Calculated properties

TbGaAs (space group P-6m2) was studied in DFT-PBEsol, where its mean Fermi velocity equals 0.925 10⁵ m/s, its spin polarisation near the Fermi level equals -85.17 % and its largest spin moment on one atom equals 5.645 μB.